We ran BEEF-vdW on Ag2TaHf5 [P-4m2, tetragonal] (remark: doubtful: it includes the strain energy of another functional's geometry) and found that its formation energy from the elements is 0.14 eV/atom.

When Sn_Ge (site 2 of 2) in La5Ge2Te [Fmmm, orthorhombic] (1 out of 8) is calculated with r2SCAN, the ΔE_sub is 0.32 eV.